In2TiO5 (space group Pnma) by r2SCAN, Reuss's bound at 300 K => Reuss bulk modulus at 300 K by r2SCAN 173.8 GPa
Th (space group #225) by r2SCAN, Reuss's bound at 300 K => Reuss bulk modulus at 300 K by r2SCAN 52.8 GPa; vs lab value: bulk modulus 54.3 GPa (298 K)
ZrMgN2 (space group #141) by r2SCAN, Reuss's bound at 300 K => Reuss bulk modulus at 300 K by r2SCAN 183.5 GPa
V4SiC2 (space group #63) by r2SCAN, Reuss's bound at 300 K => Reuss bulk modulus at 300 K by r2SCAN 231.9 GPa
AlZr2Si (space group #38) by r2SCAN, Reuss's bound at 300 K => Reuss bulk modulus at 300 K by r2SCAN 124.2 GPa
ZnTa4B (space group #124) by r2SCAN, Reuss's bound at 300 K => Reuss bulk modulus at 300 K by r2SCAN 209.3 GPa
Ti3GeN2 (space group P63/mmc) by r2SCAN, Reuss's bound at 300 K => Reuss bulk modulus at 300 K by r2SCAN 197.2 GPa